Simulation summary

Within DFT-r2SCAN, Au on Si's site in Si2CN4 (Aea2) (remark: this charge state isn't settled) is found to have a shortest Au–N separation, defect charge -2 of 2.03 angstrom, a distance of the Au atom from the lattice site, charge -2 of 0.76 angstrom, a shortest Au–N separation, defect charge -3 of 2.06 angstrom and a distance of the Au atom from the lattice site, charge -3 of 1.11 angstrom. Within DFT-HSE06, Au_Ta in anosovite-type tritantalum pentanitride (on the 8f site with 6 N neighbours at a mean 2.09 Å) is found to have a shortest Au–N separation, defect charge 0 of 2.06 angstrom, a distance of the Au atom from the lattice site, charge 0 of 0.11 angstrom, a shortest Au–N separation, defect charge -2 of 1.99 angstrom, a distance of the Au atom from the lattice site, charge -2 of 0.61 angstrom, a shortest Au–N separation, defect charge -4 of 1.99 angstrom and a distance of the Au atom from the lattice site, charge -4 of 1.21 angstrom.